Computed values

r²SCAN+rVV10 run on FeNbTe5 (P21/m) finished: formation energy from the elements = -0.27 eV/atom